Calculated properties

Crystal, Symmetry, Theory, Bulk modulus B [GPa]
Ag40Au15Al, P1, r2SCAN, 114
Fe4Al3Si, P4/mmm, r2SCAN, 166
Hf4NbC5, I4/mmm, r2SCAN, 259
Mg7In8CrF40, P-1, r2SCAN, 82